According to PBE+SOC, B27 TiSi has a density of states within about 0.4 eV of the Fermi level of 0.422 states/eV per atom.

At the r2SCAN level, a neutral Ir vacancy in RuIr2Si6 in P-3m1 (36-atom cell) shows a density of states within about 0.4 eV of the Fermi level of 0.321 states/eV per atom.

At the PBEsol level, MoPtNi in Imm2 shows a density of states within about 0.4 eV of the Fermi level of 0.674 states/eV per atom.

At the TPSS level, rhombohedral Ta<sub>2</sub>MoCo<sub>9</sub> in No. 160 shows a density of states within about 0.4 eV of the Fermi level of 0.905 states/eV per atom.

At the PBE level, neutral Va<sub>Be</sub> in hexagonal Be in No. 194 (36-atom simulation cell) shows a density of states within about 0.4 eV of the Fermi level of 0.103 states/eV per atom.

At the PBEsol level, neutral Va<sub>Ta</sub> in trigonal ordered Ta<sub>0.5</sub>Nb<sub>0.5</sub>C in No. 164 (32-atom simulation cell) shows a density of states within about 0.4 eV of the Fermi level of 0.322 states/eV per atom.

According to PBE, neutral Va<sub>Ti</sub> (site 3 of 4) in tetragonal Ti<sub>4</sub>NiAl<sub>11</sub> in No. 99 (32-atom simulation cell) has a density of states within about 0.4 eV of the Fermi level of 0.485 states/eV per atom, a net spin moment of the cell of 0.000 μB and a largest spin moment on one atom of 0.000 μB.

At the PBEsol level, neutral O<sub>i</sub> in tetragonal CuO in No. 131 (32-atom simulation cell) shows a density of states within about 0.4 eV of the Fermi level of 0.512 states/eV per atom.

At the LDA level, β-NiAl shows a density of states within about 0.4 eV of the Fermi level of 0.429 states/eV per atom.

At the PBE level, Ge<sub>Ga</sub> in tetragonal Hf<sub>2</sub>GaSb<sub>3</sub> in No. 115 (1 in every 4 substituted) shows a density of states within about 0.4 eV of the Fermi level of 0.353 states/eV per atom.

At the r2SCAN level, cubic SnTe<sub>2</sub> in No. 205 shows a density of states within about 0.4 eV of the Fermi level of 0.503 states/eV per atom.

At the BLYP level, fluorine on the oxygen site (FO) (6-fold site) in Sr2HfRuO6 in I4/m (16.7% F) (remark: doubtful) shows a density of states within about 0.4 eV of the Fermi level of 0.283 states/eV per atom and a spin polarisation near the Fermi level of -64.39 %.

According to PBEsol, CuAuIn2 in Cmmm has a density of states within about 0.4 eV of the Fermi level of 0.356 states/eV per atom.

At the r2SCAN level, monoclinic WMo<sub>2</sub>VO<sub>8</sub> in No. 8 (remark: doubtful) shows a density of states within about 0.4 eV of the Fermi level of 0.163 states/eV per atom.

According to r2SCAN, Si<sub>Al</sub> in tetragonal ordered Ti<sub>3</sub>In<sub>0.5</sub>Al<sub>0.5</sub>C in No. 123 (1 in every 4 substituted) has a density of states within about 0.4 eV of the Fermi level of 0.652 states/eV per atom.

According to r²SCAN+SOC, neutral Va<sub>Si</sub> in hexagonal ThSi in No. 194 (32-atom simulation cell) has a density of states within about 0.4 eV of the Fermi level of 0.440 states/eV per atom.

According to LDA, face-centered cubic Ac has a density of states within about 0.4 eV of the Fermi level of 1.577 states/eV per atom.

According to PBEsol, neutral Va<sub>Te</sub> in rhombohedral PtTe in No. 166 (biaxial ε<sub>∥</sub> = -1% on (0001), 28 atoms/cell) has a density of states within about 0.4 eV of the Fermi level of 0.515 states/eV per atom.

At the PBEsol level, neutral Va<sub>La</sub> in tetragonal LaNi<sub>2</sub>P<sub>2</sub> in No. 139 (25-atom simulation cell) shows a density of states within about 0.4 eV of the Fermi level of 0.574 states/eV per atom.

At the WC level, ReRu in P3m1 shows a density of states within about 0.4 eV of the Fermi level of 0.754 states/eV per atom.

According to PBEsol, monoclinic Si<sub>6</sub>CGe<sub>5</sub> in No. 8 has a density of states within about 0.4 eV of the Fermi level of 0.093 states/eV per atom.

According to LDA, neutral H<sub>i</sub> in C11b Hf<sub>2</sub>Cu (biaxial ε<sub>∥</sub> = -0.8% on (001), 27 atoms/cell) has a density of states within about 0.4 eV of the Fermi level of 0.616 states/eV per atom.

According to LAK, tetragonal W<sub>2</sub>B in No. 140 ((001) biaxial strain, ε<sub>∥</sub> = -2%) has a density of states within about 0.4 eV of the Fermi level of 0.472 states/eV per atom.

According to PBE, Cr<sub>2</sub>AlB<sub>2</sub> MAB phase (with +1% equibiaxial strain parallel to (100) in the ordered crystal's frame) has a density of states within about 0.4 eV of the Fermi level of 0.512 states/eV per atom.